Calculated properties

formula & space group & case & method & remark & result \\
\hline
Ga2GeS & R-3m & - & PET-OMat-S (machine-learned potential) & - & elastic tensor component C$_{44}$ 25.48 GPa; VRH Poisson's ratio 0.332; polycrystalline P-wave velocity 3.968 km/s; transverse elastic wave velocity in the polycrystal 1.990 km/s; Debye temperature Θ$_{D}$ from the average sound velocity 248.3 K \\
Mo1 Nb2 Ta1 W2 & Amm2 & - & r2SCAN & - & cell volume per atom 16.8 Å3/atom \\
Hg1 K1 Na1 Te2 & I$\bar{4}$m2 & - & MS2 & - & cell volume per atom 33.0 Å3/atom \\
antifluorite magnesium germanide & Fm$\bar{3}$m & - & LDA & - & cell volume per atom 20.7 Å3/atom \\
La2Al3Si & Pmm2 & - & HISS & - & minimum optical phonon frequency ω$_{min}$ at the Γ point (imaginary modes negative) 109.4 cm⁻¹ \\
Ir1 Ni1 Ta1 & Imm2 & - & PBEsol & - & calculated band gap 0.00 eV \\
Cs2 F6 Na1 Zn1 & Fm$\bar{3}$m & external pressure of 4 GPa & vdW-DF-C09 & without LO-TO splitting & maximum zone-center phonon frequency (no LO-TO splitting) 443 cm⁻¹ \\
InBAl3N5 & R3m & - & HSE06 & - & calculated smallest valence-to-conduction band gap at the same k-point 2.278 eV \\